First-principles data

Formula & Symmetry & System & Method & Calculated bandgap [eV] & observed \\
\hline
Sc4S & R-3m & at 2 GPa & LDA (VWN) & 0.00 & - \\
ordered Cd$_{0.2}$Hg$_{0.2}$Zn$_{0.6}$S & Imm2 & - & HSE06 & 2.16 & - \\
ordered Cd$_{0.75}$Mg$_{0.25}$S$_{0.5}$Te$_{0.5}$ & R3m & - & rMS-RPBEl & 0.47 & - \\
ordered ZnSe$_{0.125}$Te$_{0.875}$ & P3m1 & -3% biaxial strain in the (10-10) plane, other dimensions held & GW (G0W0@r2SCAN) & 1.86 & - \\
Ba$_{2}$Cd$_{2}$Au$_{4}$ZnAg & C222 & - & OFR2 & 0.00 & - \\
cristobalite-type boron arsenate & - & -2.4% biaxial strain in the (110) plane & HSE06 & 6.86 & - \\
Ga$_{3}$PNSb & Cm & - & PBEsol & 0.00 & - \\
ordered Hf$_{0.5}$Zr$_{0.5}$STe & P$\bar{3}$m1 & +1.5% biaxial strain in the (0001) plane, other dimensions held & HSE06 & 0.00 & - \\
magnesium indium selenide (MgIn$_{2}$Se$_{4}$) & P$\bar{4}$2m & - & r2SCAN-L & 1.41 & - \\
L12 NbRh$_{3}$ & - & -1.5% biaxial strain in the (110) plane & PBEsol+DMFT & 0.00 & - \\
half-Heusler ScAuSn & - & at 8 GPa & HSEsol & 0.35 & - \\
Zr3MoSi2 & Fmm2 & - & HSE06 & 0.00 & - \\
BaAu$_{3}$In & I4mm & - & HSE06 & 0.00 & - \\
B2 VRu & Pm-3m & -3% biaxial strain in the (111) plane, other dimensions held & HSE06 & 0.00 & unstrained VRu (CsCl type, Pm-3m): band gap = 0 eV (a metal, no gap) \\
c-trizirconium tetranitride & I$\bar{4}$3d & - & HSE06 & 1.56 & band gap = 1.6 eV (cubic (c-Zr3N4)) \\
ordered PbHg$_{2}$S$_{0.5}$Te$_{2.5}$ & P3m1 & - & SOGGA & 0.00 & - \\